First-principles data

* Hf6Zr3N in P63/mcm, (11-22) surface: r2SCAN surface energy per unit area 2.03 J m⁻²
* orthorhombic LaInO3 in Pnma, (120) surface: r2SCAN+rVV10 surface energy per unit area 1.53 J m⁻²
* TiNb2 in Cmcm, (041) slab: PBEsol surface energy per unit area 2.24 J m⁻²
* Sr2SnBi2 in Immm, (121) surface: r2SCAN surface energy per unit area 0.41 J m⁻²
* Ni31Si12 in P321, (0001) surface, no spin: r2SCAN surface energy per unit area 2.11 J m⁻²
* Ti5GaSb2 in I4/mcm, (112) surface: r2SCAN surface energy per unit area 1.73 J m⁻²
* BaCuSeF in P4/nmm, (112) slab: r2SCAN surface energy per unit area 0.49 J m⁻²
* Rh4GaGe3 in R3, (11-20) slab: r2SCAN surface energy per unit area 1.31 J m⁻²
* ZnGa2GeN4 in Pmn2_1, (120) slab: r2SCAN surface energy per unit area 1.84 J m⁻²
* ScNbRu2 in Fm-3m, (331) slab: r2SCAN+rVV10 surface energy per unit area 2.93 J m⁻²
* CuTeSe in P2_13, (100) slab: RPBE surface energy per unit area 0.03 J m⁻²
* calcium scandate in Pnma, (101) slab: r2SCAN+rVV10 surface energy per unit area 1.71 J m⁻²
* Fe3Si2O8 in P2_1/c, (101) slab: r2SCAN surface energy per unit area 0.86 J m⁻²
* Ca2AgInTe4 in I-42m, (110) slab: r2SCAN+rVV10 surface energy per unit area 0.40 J m⁻²
* La2Al2Sn in P4/mbm, (110) surface: r2SCAN surface energy per unit area 0.91 J m⁻²
* Sc4Sn3 in I-43d, (100) slab: PBEsol surface energy per unit area 1.26 J m⁻²